Within WC, rhombohedral Li<sub>2</sub>TlAsI<sub>6</sub> (space group #148) (uniaxial [0001] strain of -1%) is found to have a strain-induced change in total energy of 0.164 meV atom⁻¹ and a σ (uniaxial, tension positive) of -0.130 GPa.
Within DFT-PBEsol, wurtzite zinc(II) sulfide ((10-10) in-plane biaxial strain of +2%, no out-of-plane cell relaxation) is found to have a strain-induced change in total energy of 7.844 meV atom⁻¹ and a ⟨σ<sub>∥</sub>⟩ (tension positive) of 3.390 GPa.
Within DFT-r2SCAN, orthorhombic strontium pyrotantalate (space group #63) (strained +1.12% in shear between [100] and [001]) is found to have a strain-induced change in total energy of 0.583 meV atom⁻¹ and a tangential stress of 1.190 GPa.
Within PET-OMAD-S (machine-learned potential), monoclinic Cs<sub>2</sub>HfCl<sub>4</sub>Br<sub>2</sub> (space group #12) (+1% isotropic strain within the (100) plane) is found to have a strain-induced change in total energy of 0.415 meV atom⁻¹ and a ⟨σ<sub>∥</sub>⟩ (tension positive) of 0.195 GPa.
trigonal MgCdZnO<sub>3</sub> (space group #164) (uniaxial [0001] strain of -3%) was studied in r²SCAN+D4, where its strain-induced change in total energy equals 7.267 meV atom⁻¹ and its σ (uniaxial, tension positive) equals -7.181 GPa.
Within DFT-r2SCAN, orthorhombic silicon carbide (space group #24) (-1% isotropic strain within the (001) plane) is found to have a strain-induced change in total energy of 2.294 meV atom⁻¹ and a ⟨σ<sub>∥</sub>⟩ (tension positive) of -3.312 GPa.
kesterite-type CZTSe (+0.5% isotropic strain within the (100) plane) was studied in PET-OMat-S (machine-learned potential), where its strain-induced change in total energy equals 0.207 meV atom⁻¹ and its ⟨σ<sub>∥</sub>⟩ (tension positive) equals 0.297 GPa.
trigonal MgCd<sub>3</sub>S<sub>4</sub> (space group #156) (uniaxial [0001] strain of +1.5%) was studied in SCAN+rVV10, where its strain-induced change in total energy equals 1.240 meV atom⁻¹ and its σ (uniaxial, tension positive) equals 1.197 GPa.
trigonal InSbSSe<sub>2</sub> (space group #156) (strained +1.5% in shear between [11-20] and [1-100]) was studied in rVV10, where its strain-induced change in total energy equals 0.282 meV atom⁻¹ and its tangential stress equals 0.218 GPa.
tetragonal Sr<sub>4</sub>Ti<sub>3</sub>O<sub>10</sub> (space group #139) (-0.5% isotropic strain within the (001) plane) was studied in DFT-r2SCAN, where its strain-induced change in total energy equals 0.668 meV atom⁻¹ and its ⟨σ<sub>∥</sub>⟩ (tension positive) equals -1.714 GPa.
Within r²SCAN+rVV10, trigonal GeBi<sub>4</sub>Te<sub>7</sub> (space group #164) (uniaxial [11-20] strain of -1.6%) is found to have a strain-induced change in total energy of 1.534 meV atom⁻¹ and a σ (uniaxial, tension positive) of -0.922 GPa.
Within DFT-PBEsol, rhombohedral ScZn<sub>2</sub>SbO<sub>6</sub> (space group #146) (uniaxial [0001] strain of +1.2%) is found to have a strain-induced change in total energy of 0.938 meV atom⁻¹ and a σ (uniaxial, tension positive) of 2.275 GPa.
cubic MnAu<sub>2</sub>Ga (space group #225) (uniaxial [110] strain of +2.4%) was studied in DFT-HSE06 (remark: doubtful: the k-mesh, or the interpolation on it, may be too coarse), where its strain-induced change in total energy equals -0.666 meV atom⁻¹ and its σ (uniaxial, tension positive) equals 0.676 GPa.
AlN (space group F-43m) (+4.5% uniaxial strain along [001]) was studied in DFT-PBEsol, where its strain-induced change in total energy equals 12.63 meV atom⁻¹ and its σ (uniaxial, tension positive) equals 9.244 GPa.
orthorhombic YSc<sub>2</sub>GaN<sub>4</sub> (space group #65) ((001) in-plane biaxial strain of -2.4%, no out-of-plane cell relaxation) was studied in PET-OMat-S (machine-learned potential), where its strain-induced change in total energy equals 18.87 meV atom⁻¹ and its ⟨σ<sub>∥</sub>⟩ (tension positive) equals -11.10 GPa.
Within r²SCAN+D3(BJ), 3R-WS2 (space group R3m) (+2.4% biaxial strain in the (0001) plane) is found to have a strain-induced change in total energy of 19.00 meV atom⁻¹ and a ⟨σ<sub>∥</sub>⟩ (tension positive) of 6.910 GPa.
tetragonal MgZnTe<sub>2</sub> (space group #115) (uniaxial [001] strain of -2.4%) was studied in TM, where its strain-induced change in total energy equals 1.326 meV atom⁻¹ and its σ (uniaxial, tension positive) equals -0.847 GPa.
monoclinic YWN<sub>3</sub> (space group #6) (-1.2% isotropic strain within the (001) plane) was studied in DFT-PBEsol, where its strain-induced change in total energy equals 3.679 meV atom⁻¹ and its ⟨σ<sub>∥</sub>⟩ (tension positive) equals -3.246 GPa.
tetragonal Ga<sub>2</sub>AlP<sub>3</sub> (space group #119) ((001) in-plane biaxial strain of +1.5%, no out-of-plane cell relaxation) was studied in WC, where its strain-induced change in total energy equals 5.503 meV atom⁻¹ and its ⟨σ<sub>∥</sub>⟩ (tension positive) equals 2.773 GPa.
Within MACE-MPA-0 (machine-learned potential), wurtzite indium(III) phosphide (uniaxial [1-100] strain of +0.5%) is found to have a strain-induced change in total energy of 0.152 meV atom⁻¹ and a σ (uniaxial, tension positive) of 0.366 GPa.
trigonal MgCdSSe (space group #156) (+1% isotropic strain within the (0001) plane) was studied in DFT (LDA), where its strain-induced change in total energy equals 1.512 meV atom⁻¹ and its ⟨σ<sub>∥</sub>⟩ (tension positive) equals 0.874 GPa.
Within r²SCAN+D3(BJ), rhombohedral Se<sub>4</sub>O<sub>9</sub> (space group #148) (-1% isotropic strain within the (0001) plane) is found to have a strain-induced change in total energy of 0.784 meV atom⁻¹ and a ⟨σ<sub>∥</sub>⟩ (tension positive) of -0.981 GPa.
monoclinic InGa<sub>2</sub>BSb<sub>3</sub>P (space group #8) ((010) in-plane biaxial strain of +2%, no out-of-plane cell relaxation) was studied in r²SCAN+D3(BJ)-ATM, where its strain-induced change in total energy equals 9.088 meV atom⁻¹ and its ⟨σ<sub>∥</sub>⟩ (tension positive) equals 2.753 GPa.
Within DFT-HSE06, hexagonal PtNi<sub>5</sub> (space group #187) (+0.75% isotropic strain within the (0001) plane) (remark: doubtful) is found to have a strain-induced change in total energy of -0.976 meV atom⁻¹ and a ⟨σ<sub>∥</sub>⟩ (tension positive) of 2.744 GPa.